Calculated properties

A-type yttrium oxide by r²SCAN → shear modulus 52 GPa, Young's modulus 140 GPa [observed: Y2O3 (Ia-3): shear modulus 65 GPa, Young's modulus 174 GPa (ceramic)]
barium indate (Ima2, no. 46) by r²SCAN+rVV10 → shear modulus 43 GPa, Young's modulus 113 GPa
AgB$_{8}$C$_{31}$Cu$_{8}$N$_{32}$ (Cm, no. 8) by r²SCAN → shear modulus 7 GPa, Young's modulus 21 GPa
LaLi$_{3}$P$_{2}$ (P$\bar{3}$m1, no. 164) by r²SCAN → shear modulus 47 GPa, Young's modulus 111 GPa
Co$_{2}$Ir (Cmcm, no. 63) by r²SCAN+rVV10 → shear modulus 104 GPa, Young's modulus 275 GPa
BeNa$_{2}$O$_{4}$Si (Pca2$_{1}$, no. 29) by r²SCAN → shear modulus 62 GPa, Young's modulus 154 GPa
B$_{3}$Os$_{2}$ (P6$_{3}$/mmc, no. 194) by r²SCAN → shear modulus 219 GPa, Young's modulus 545 GPa
Fe$_{4}$YZr (F$\bar{4}$3m, no. 216) by r²SCAN → shear modulus 70 GPa, Young's modulus 174 GPa
Cl$_{6}$Na$_{3}$Sm (R3, no. 146) by r²SCAN → shear modulus 9 GPa, Young's modulus 25 GPa
CHfTa (Pnma, no. 62) by r²SCAN → shear modulus 133 GPa, Young's modulus 330 GPa
I$_{5}$La$_{4}$Sn (C2/m, no. 12) by r²SCAN+rVV10 → shear modulus 13 GPa, Young's modulus 32 GPa
lanthanum monosilicide (Cmcm, no. 63) by GGA-PBEsol → shear modulus 46 GPa, Young's modulus 113 GPa
AlGaRaSe$_{4}$ (P4/nbm, no. 125) by r²SCAN+rVV10 → shear modulus 16 GPa, Young's modulus 42 GPa
pentaniobium trisilicide (I4/mcm, no. 140) by r²SCAN → shear modulus 135 GPa, Young's modulus 331 GPa [observed: Young's modulus 330 GPa]
Th$_{2}$Tl (I4/mcm, no. 140) by r²SCAN → shear modulus 28 GPa, Young's modulus 74 GPa
CuPtTe$_{4}$ (P2/m, no. 10) by r²SCAN → shear modulus 26 GPa, Young's modulus 63 GPa
Ti4N5 (I4/m) by r²SCAN+rVV10 → shear modulus 175 GPa, Young's modulus 426 GPa
Mg3Pd20P6 (Fm-3m) by r²SCAN → shear modulus 41 GPa, Young's modulus 114 GPa
Al$_{32}$N$_{31}$Sb (P$\bar{4}$3m, no. 215) by r²SCAN → shear modulus 122 GPa, Young's modulus 304 GPa
Hf4O (Cmce) by r²SCAN → shear modulus 84 GPa, Young's modulus 212 GPa
Te$_{2}$ZnZr$_{6}$ (P$\bar{6}$2m, no. 189) by r²SCAN → shear modulus 55 GPa, Young's modulus 143 GPa
zinc antimonite (P4$_{2}$/mbc, no. 135) by r²SCAN → shear modulus 18 GPa, Young's modulus 49 GPa
K$_{3}$O$_{6}$Te$_{2}$Tl (P$\bar{3}$, no. 147) by r²SCAN → shear modulus 14 GPa, Young's modulus 36 GPa
BN$_{4}$Zr$_{5}$ (R$\bar{3}$m, no. 166) by r²SCAN → shear modulus 151 GPa, Young's modulus 374 GPa